## ScTi14FeC15H (I-4m2), double counting: fixed, bands: pbesol, kelvin: 600
PBEsol+DMFT at 600 K with a fixed double counting, paramagnetic results
paramagnetic DMFT band gap: 0.0 eV
mass enhancement m*/m from DFT+DMFT: 1.31
DMFT electronic specific heat coefficient per formula unit: 27.9 mJ/(mol K²)
largest long-lived local moment along one axis in paramagnetic DMFT: 0.63 Bohr magnetons
largest DMFT instantaneous on-site magnetic moment (z component): 1.76 Bohr magnetons